{"compound": "BiSbSeTe₂", "system": "two-dimensional structure", "method": "DFT (LDA)", "calculated band gap [eV]": 0.8}
{"compound": "NiAs-type MnSe", "space_group": "P63/mmc", "system": "+3% biaxial strain in the (0001) plane", "method": "DFT-PBE", "largest spin moment on one atom [μB]": 3.989, "energy relative to the unstrained cell [meV/atom]": 10.35, "mean in-plane stress, positive in tension [GPa]": 3.123}
{"compound": "WMoSe₂Te₂", "space_group": "P3m1", "system": "+2.25% biaxial strain in (0001), no Poisson relaxation", "method": "PBE+D3(BJ)", "lowest optical phonon at the zone centre (negative if imaginary) [cm⁻¹]": 26.18}
{"compound": "TaS₂", "system": "two-dimensional structure, +2% in-plane biaxial strain", "method": "DFT-PBEsol", "remark": "without LO-TO splitting", "top optical phonon [cm⁻¹]": 389}